{"formula": "a rearranged form of amorphous SiO2 with OH, after adsorbing 0.7 HCl per nm²", "case": "1.45 nm² cell", "xc": "r²SCAN+rVV10", "remark": "from a provisional projection; one patch of a glass that a learned potential made", "mean ICOHP for Cl-H pairs where the added Cl binds to 1 H [eV]": -7.62, "ICOBI_avg (Cl–H) for added Cl with 1 Cl–H bonds": 0.82}